Calculated properties

At the DFT (r2SCAN) level, Al9Au (Cmcm) shows a magnetic moment per atom of 0.00 μB/atom.
According to DFT (LDA), CuO2Rh (R-3m) has a magnetic moment per atom of 0.00 μB/atom.
At the r²SCAN+rVV10 level, SrMgBe2H8 (P-3) shows a magnetic moment per atom of 0.00 μB/atom.
At the HSE06+D3 level, BiInSe2Te (P63mc) shows a magnetic moment per atom of 0.00 μB/atom.
At the r²SCAN+rVV10 level, AlNaSe2 (Fdd2) shows a magnetic moment per atom of 0.00 μB/atom.
According to r²SCAN+rVV10, Ag2CaP2Sr (P-3m1) has a magnetic moment per atom of 0.00 μB/atom.
At the DFT (r2SCAN) level, AlMg2Tl (Fm-3m) shows a magnetic moment per atom of 0.00 μB/atom.
According to DFT (r2SCAN), InPd4PtSi (P4/mmm) has a magnetic moment per atom of 0.00 μB/atom.